First-principles data

Q: What does DFT-PBE give for ordered Mg2.5Zn0.5Al (Amm2)?
A: The calculated density is 2.513 g cm⁻³, the average nearest-neighbor distance is 2.968 Å, the cell parameter a is 5.011 Å, the unit-cell parameter b is 6.120 Å, the length of lattice vector c is 10.38 Å and the average distance between Al and its 12 nearest neighbours is 3.036 Å.

Task: estimate the DFT-PBE result for Pd3Au (Fm-3m).
Answer: calculated density 13.36 g cm⁻³, average nearest-neighbor distance 2.752 Å, cell parameter a 6.355 Å, average distance between Au and its 8 nearest neighbours 2.752 Å and average distance between Pd and its 8 nearest neighbours 2.752 Å

Q: What does DFT-r2SCAN give for Cs3Sn2PbI9 (P-3m1)?
A: The calculated density is 4.479 g cm⁻³, the average nearest-neighbor distance is 3.377 Å, the cell parameter a is 8.853 Å, the length of lattice vector c is 10.84 Å, the average distance between Sn and its 6 nearest neighbours is 3.111 Å and the average distance between Pb and its 6 nearest neighbours is 3.169 Å.

Task: estimate the DFT-PBE result for Si4C3Sn (P3m1).
Answer: calculated density 4.103 g cm⁻³, average nearest-neighbor distance 1.967 Å and average distance between C and its 4 nearest neighbours 1.830 Å